DFT (LDA) gives Co2FeIr6 (P-31m, No. 162) (remark: not the ground state) a magnetic moment per atom of 0.56 μB per atom.
HISS gives Ga4Mn (Im-3m, No. 229) ((001) plane strained biaxially by +1%) a magnetic moment per atom of 0.00 μB per atom.
DFT-r2SCAN gives F2LiMn3S4 (P-3m1, No. 164) (+2% uniaxial deformation along [11-20]) a magnetic moment per atom of 1.20 μB per atom.
SCAN gives ordered MnSb0.2As0.8 (Immm, No. 71) a magnetic moment per atom of 2.00 μB per atom.
r²SCAN+rVV10 predicts that Bi2Co2TiV (P-4m2, No. 115) (at the lattice parameters of TiVCo2Sb2) has a magnetic moment per atom of 0.17 μB per atom.
B1WC gives MnS2Zn (P-4m2, No. 115) (at the lattice parameters of MnZnSe2) a magnetic moment per atom of 0.00 μB per atom.
DFT-HSE06 gives Co3Ni2Pt (P4/mmm, No. 123) (at the lattice parameters of PtNi2Al3) (remark: doubtful: the run may have ended in a false, metastable or unconverged electronic or spin state) a magnetic moment per atom of 1.40 μB per atom.
DFT-PBEsol predicts that CuMgO5Zn3 (Imm2, No. 44) has a magnetic moment per atom of 0.10 μB per atom.
AM05 gives AlGaMn (P42/mmc, No. 131) a magnetic moment per atom of 0.41 μB per atom.
PBEsol+SOC gives O2PbV (R-3m, No. 166) (+2% axial strain along [11-20] at fixed cross-section) a magnetic moment per atom of 0.44 μB per atom.
DFT-HSE06 predicts that WVTiC3 (P-6) has a magnetic moment per atom of 0.42 μB per atom.
DFT (LDA) gives CsTbS2 (P63/mmc) a magnetic moment per atom of 1.53 μB per atom.
r²SCAN+rVV10 gives NiV (Pm-3m, No. 221) a magnetic moment per atom of 1.19 μB per atom.
AM05 gives Al2CFeMnY (Pmmm, No. 47) a magnetic moment per atom of 0.11 μB per atom.
DFT (LDA) predicts that CuAgCoBr4 (I-4) (+3% uniaxial strain along [110], other dimensions held) has a magnetic moment per atom of 0.43 μB per atom.
PBEsol+U predicts that Ba2InO6Os (Fm-3m, No. 225) (remark: not the ground state) has a magnetic moment per atom of 0.30 μB per atom.
DFT (LDA) gives B2Co3Y (P6/mmm, No. 191) (at the lattice parameters of ScCo3B2) (remark: doubtful) a magnetic moment per atom of 0.00 μB per atom.
PBEsol+SOC predicts that FeScF6 (R-3) has a magnetic moment per atom of 0.62 μB per atom.
LDA+SOC gives RhV (Pm-3m, No. 221) a magnetic moment per atom of 0.76 μB per atom.
DFT-HSE06 gives β-Co2As2O7 (C2/m) a magnetic moment per atom of 0.55 μB per atom.
DFT-PBEsol gives FeAl (Imma) (+2% biaxial strain in the (001) plane) a magnetic moment per atom of 0.89 μB per atom.
DFT-PBEsol gives CaMnO6Si2 (R-3, No. 148) (-2% uniaxial deformation along [11-20]) a magnetic moment per atom of 0.50 μB per atom.
DFT-r2SCAN predicts that CuFr2I6Mo (Fm-3m, No. 225) (remark: not the ground state) has a magnetic moment per atom of 0.30 μB per atom.
optB88-vdW+U+SOC predicts that AlNiO6Pr2 (R-3, No. 148) has a magnetic moment per atom of 0.49 μB per atom.